Calculated properties

formula & space group & system & method & remark & phononic thermal conductivity at 300 K with 1 × 10¹⁷ defects per cubic centimeter [W/m·K] & κ$_L$ at 300 K with 1 × 10¹⁸ defects/cm³ [W/m·K] & phononic thermal conductivity at 300 K with 1 × 10¹⁹ defects per cubic centimetre [W/m·K] & κ$_{ph}$ (T = 300 K, N$_{def}$ = 1 × 10²⁰ cm⁻³) [W/m·K] & k$_L$ (300 K, defect conc. 1e21 cm⁻³) [W/m·K] \\
\hline
diamond cubic Si & Fd-3m & interstitial Cr, charge +1, 5 unpaired electrons, no free-carrier scattering & HSE06 (partly with r2SCAN force constants) + T-matrix and Boltzmann transport & the same calculation in r2SCAN missed its lab check on dopants that give free carriers; leaves out scattering by the defect's spin or reorientation & 174 & 170 & 149 & 91.6 & 38.0 \\